DFT results

Formula; Space group; Method; Remark; Result
ZnGa2Te4 (zinc gallium telluride); P-42m; AM05; without LO-TO splitting; highest Γ-point phonon frequency 224 1/cm
Zn3SiGe2P6; C2; HSE06; -; "ρ 3.898 g/cm^3; mean nearest-neighbour (NN) spacing 2.318 Å; unit cell dimension a 12.26 Å; b-axis length 5.347 Å; lattice constant c 7.683 Å; lattice parameter β (conventional cell) 110.0 deg"
Hg4S2SeTe; Cm; HISS; -; atomic volume 28.4 Å^3/atom
Ir2AuZn3; Cmmm; HISS; -; atomic volume 14.0 Å^3/atom